| formula | symmetry | case | functional | remark | calculated energy band gap [eV] | experiment |
|---|---|---|---|---|---|---|
| ZrHg<sub>2</sub>Sb | I-4m2 | -2.4% equibiaxial strain in (001) | hybrid DFT (HSE06) | - | 0.00 | - |
| Sc<sub>4</sub>SbS<sub>2</sub> | Cmcm | - | hybrid DFT (HSE06) | - | 0.00 | - |
| MoCrPt<sub>6</sub> | P4/mmm | +3% equibiaxial strain in (100) | BEEF-vdW | - | 0.00 | - |
| Na2LiSbSe4 | I-4 | - | DD-r2SCANH | - | 3.07 | - |
| Sr<sub>4</sub>CrFeO<sub>6</sub> | C2/m | ε_[001] = +1.6%, uniaxial | DFT (r2SCAN) | doubtful | 0.71 | - |
| AgCSe<sub>3</sub> | R-3c | - | hybrid DFT (HSE06) | - | 0.00 | - |
| Cr<sub>2</sub>PdTe<sub>6</sub> | P-31m | ε_[11-20] = -0.5%, uniaxial | PBEsol+DMFT | - | 0.00 | - |
| Sc<sub>2</sub>Se<sub>3</sub> | R-3 | - | hybrid DFT (HSE06) | - | 1.87 | Sc2Se3 (Fddd): band gap = 2.13 eV |
| Mn<sub>5</sub>Ga<sub>2</sub>C<sub>3</sub> | R-3m | at the lattice parameters of Ti<sub>5</sub>Ga<sub>2</sub>C<sub>3</sub> | DFT (r2SCAN) | - | 0.00 | - |
| ScPd2Pb | Fm-3m | - | hybrid DFT (HSE06) | - | 0.00 | - |
| VIr<sub>2</sub>Zn | P4/mmm | - | DFT (LDA) | - | 0.00 | - |
| Pd<sub>4</sub>Cu<sub>3</sub>Ga | Cmmm | ordering with Cmmm symmetry, 33% of pairs unlike | DFT-PBEsol | - | 0.00 | - |